According to r²SCAN ΔSCF on r²SCAN+rVV10 geometries, a C atom (bonded to O and 2 C) of intact adsorbed hexafluoroacetylacetone (enol) on clean In₀.₅Ga₀.₅As(110) (adsorbate coverage of 0.69 per nm²) (remark: its lab check passed, but had no case like this; the alloy is an ordered stand-in; less sure, as electrons probably drifted into a level that the hole pulls down) has a core-level C 1s binding energy (from the vacuum level of the adsorbate-free surface, calibrated to one measured line) of 291.00 eV.
According to r²SCAN+rVV10, the TiN/Al₀.₆₇Sc₀.₃₃N/TiN stack in short circuit ((0001)-oriented wurtzite film, Ti-terminated (111) electrodes) (8 cation planes thick, ordered alloy with zigzag chains of the rarer cation, rock-salt TiN strained to fit the film, single domain, with In in place of all the outermost cations at its top interface, polarized away from the top interface, at the interface that the polarization points away from) (remark: not checked against measurements; the electrode is strained by up to 5.6%; an interface reacted) has an areal density of contacts from the film's N to the electrode's Ti of 32.6 per nm², a shortest length of contacts from the film's N to the electrode's Ti of 1.90 Å, a mean length of contacts from the film's N to the electrode's Ti of 1.93 Å, an areal density of contacts from the film's In to the electrode's Ti of 10.9 per nm², a shortest length of contacts from the film's In to the electrode's Ti of 3.40 Å and a mean length of contacts from the film's In to the electrode's Ti of 3.44 Å.